Computed values

r²SCAN with HSE06 band edges predicts that substitutional niobium on the silicon site in CdSiAsP (space group Cc) (at the chemical potential limit most favorable to the defect) has a formation energy with Fermi level at valence band top (charge +1) of 1.79 eV, a formation energy with Fermi level at valence band top (charge 0) of 2.38 eV, a formation energy with Fermi level at valence band top (charge -1) of 3.70 eV and a formation energy with Fermi level at valence band top (charge -2) of 6.02 eV.
r²SCAN with HSE06 band edges gives substitutional fluorine on the oxygen site in BaNb₂O₄ (space group Pbcm) (Wyckoff 4d, x = 0.49, y = 0.85, z = 0.25, most favourable chemical potentials for this defect) a formation energy with Fermi level in mid gap of 1.24 eV.
r2SCAN gives a (101̄0)-oriented DyAgPb surface (space group P6₃mc) (AgPb-terminated, with 2 Dy beneath) a surface energy of 1.2 J/m2.
r²SCAN with HSE06 band edges predicts that antisite oxygen on the sulfur sublattice in Na₂Ba₂UO₂S₄ (space group P1̄) (atomic position 2i: 0.1, 0.2, 0.62) has a unpaired electrons (charge +1) of 1 and a unpaired electrons (charge 0) of 0.00.
HSE06 gives substitutional lanthanum on the mercury site in Mg₂HgZnS₄ (space group I4̄2m) (remark: further charges may be stable) a transition level above valence band (+1/0) of 2.75 eV and a transition level below conduction band (+1/0) of 0.04 eV.
r2SCAN gives a (100)-oriented Sc₂HfAlC surface (space group P4/mmm) (ScHfC-terminated, with ScAl beneath and, on the other side, ScAl-terminated, with ScHfC beneath) a mean surface energy of 1.61 J/m² and a mean tensile surface stress averaged over directions of 1.4 N/m.
HSE06 predicts that the (010) surface of NaCuZr2F11 (space group P-1) (ending in F over NaF and F, from the bulk band edges) has an electron affinity of 3.4 eV.
HSE06 gives P vacancy in zinc-blende GaP (space group F-43m) (remark: further charges may be stable) a transition level above valence band (+1/0) of 1.35 eV, a transition level below conduction band (+1/0) of 0.92 eV, a transition level above valence band (0/-1) of 1.44 eV, a transition level below conduction band (0/-1) of 0.83 eV, a transition level above valence band (-1/-2) of 1.78 eV and a transition level below conduction band (-1/-2) of 0.48 eV.
r²SCAN+rVV10 predicts that a (010)-oriented C₂H₆KN₄O₄P surface (space group Fdd2) (terminated by H (out of NH), with NH (out of NH₂), CO, O, H (out of NH₂), NH, KP, N (out of NH) and NH₂ beneath, from the bulk band edges) has an ionization energy of 6.0 eV.
HSE06 gives a (010)-oriented YMnAlO₅ surface (space group Pbam) (terminated by half a layer of Y, with half a layer of O, half a layer of O, half a layer of Y and Al beneath, from the bulk band edges) an ionization energy of 6.6 eV.
r²SCAN with HSE06 band edges gives a vacant oxygen site in Fr₃Lu(PO₄)₂ (space group P3̄m1) (2d (1/3, 2/3, z) with z = 0.87, growth limit where the defect's ΔH_f is lowest) (remark: further charges may be stable) a formation energy with Fermi level in mid gap of 1.03 eV.
r2SCAN predicts that a neutral vacant copper site in PdCu₄ (space group P4₂/m) (Wyckoff position 2f at (0.5, 0.5, 0.25), in the Cu-rich limit) has a formation energy of 1.1 eV.
r²SCAN+rVV10 with HSE06 band edges gives O on I's site in RbI3 (space group Pnma) (site 4c at 0.34 0.25 0.35) a unpaired electrons (charge +1) of 0.00, a unpaired electrons (charge 0) of 1 and a unpaired electrons (charge -1) of 0.00.
r²SCAN with HSE06 band edges predicts that a copper interstitial in Ca₄(CN₂)N₂ (space group Pnma) (at the chemical potential limit most favorable to the defect) (remark: further charges may be stable) has a formation energy with Fermi level at valence band top (charge -3) of 10.03 eV.
r²SCAN+rVV10 with HSE06 band edges gives a vacant tellurium site in CuGaTeSe (space group Cc) (at the chemical potential limit most favorable to the defect) (remark: further charges may be stable) a formation energy with Fermi level at valence band top (charge +2) of 2.10 eV, a formation energy with Fermi level at valence band top (charge +1) of 2.84 eV, a formation energy with Fermi level at valence band top (charge 0) of 2.15 eV, a formation energy with Fermi level at valence band top (charge -1) of 3.10 eV, a formation energy with Fermi level at valence band top (charge -2) of 3.92 eV and a formation energy with Fermi level at valence band top (charge -3) of 5.73 eV.
r²SCAN+rVV10 predicts that BS (space group R3̄m) has a layer thickness between outermost nuclei of 3.37 Å, a layer strain when freed of 0.0 %, a layer spacing in the crystal of 6.81 Å and a shortest contact between layers of 3.87 Å.
HSE06 predicts that the (101̄) facet of simmonsite (Na₂LiAlF₆) (F-terminated, with F beneath, from the bulk band edges) has an ionization energy of 10.5 eV.
r²SCAN with HSE06 band edges gives Ga on Ge's site in K2Ge(IO3)6 (space group R-3) a transition level above valence band (0/-1) of 0.87 eV and a transition level below conduction band (0/-1) of 3.65 eV.
r²SCAN+rVV10 with HSE06 band edges gives interstitial H in Zn5Te4S (space group Imm2) a transition level above valence band (+1/-1) of 0.95 eV and a transition level below conduction band (+1/-1) of 1.02 eV.
HSE06 gives C on O's site in Al2Mo3O12 (space group Pbcn) (site 8d at 0.02 0.18 0.42) (remark: further charges may be stable) a transition level above valence band (+1/0) of 3.48 eV, a transition level below conduction band (+1/0) of 1.80 eV, a transition level above valence band (0/-1) of 3.50 eV, a transition level below conduction band (0/-1) of 1.79 eV, a transition level above valence band (-1/-2) of 4.83 eV and a transition level below conduction band (-1/-2) of 0.45 eV.
HSE06 gives a (0001)-oriented corundum-type Mg₄Nb₂O₉ surface (Mg-terminated, with 3 O beneath, from the bulk band edges) an electron affinity of 1.3 eV.
r²SCAN+rVV10 predicts that a self-trapped hole (STH) in V₂O₅ (space group Pnma) has a trapping energy of 0.51 eV, a level above valence band of 1.80 eV and a distortion energy of 1.29 eV.
r²SCAN with HSE06 band edges gives a vacant sulfur site in Bi₃In₄S₁₀ (space group P1̄) (Wyckoff 2i, x = 0.37, y = 0.52, z = 0.9, growth conditions giving the defect its lowest formation energy) (remark: further charges may be stable) a formation energy with Fermi level in mid gap of 0.90 eV.
r²SCAN with HSE06 band edges gives Nb on W's site in CaWO4 (space group I41/a) (remark: further charges may be stable) an emission width at 300 K (electron capture at charge 0) of 0.70 eV.
r²SCAN with HSE06 band edges predicts that a vacant potassium site in CsK₂Ho(PO₄)₂ (space group P3̄m1) (remark: further charges may be stable) has a zero phonon line (electron capture at charge 0) of 5.19 eV, a relaxation energy (electron capture at charge 0) of 1.39 eV, a mean phonon energy (electron capture at charge 0) of 83 meV, a classical barrier to nonradiative capture (electron capture at charge 0) of 2.61 eV, an emission peak if radiative (electron capture at charge 0) of 3.80 eV and an emission width at 300 K (electron capture at charge 0) of 0.83 eV.
HSE06 predicts that the (10-14) surface of MgVO2 (space group R-3m) (ending in MgVO2 over MgVO2, from the bulk band edges) has an ionization energy of 2.6 eV.
r2SCAN gives a (100)-oriented C15 YFe₂ surface (terminated by half a layer of Y, with 2 Fe beneath) a moment within spheres of topmost atoms (Y) of 0.48 μB and a moment within spheres of topmost atoms (Fe) of 2.77 μB.
r2SCAN gives a neutral vacant bismuth site in BaBiO(BO₃) (space group Pnma) (Bi-rich limit) a formation energy of 5.5 eV.
r2SCAN predicts that a (101)-oriented LaRu₂Si₂ surface (space group I4/mmm) (terminated by half a layer of La, with Ru beneath) has a work function of 3.0 eV.
r2SCAN gives a random alloy of ZnSi0.25Ge0.75N2 (space group Pna21) a formation energy of -0.5 eV/atom.
r2SCAN predicts that a pair made of substitutional aluminum on the zirconium site and substitutional nitrogen on the oxygen site in monoclinic ZrO₂ (space group P2₁/c) (remark: the host may rearrange around Al_Zr–N_O(0)) has a binding energy (positive if they attract) (Al_Zr(-1) + N_O(+1) → Al_Zr–N_O(0)) of 1.21 eV.
HSE06 gives a pair made of substitutional arsenic on the nitrogen site and a vacant gallium site in GaN (remark: As_N–v_Ga(0) can rearrange into a lower defect; As_N–v_Ga can rearrange into a lower defect) a binding energy (positive if they attract) (As_N(0) + v_Ga(0) → As_N–v_Ga(0)) of 4.01 eV.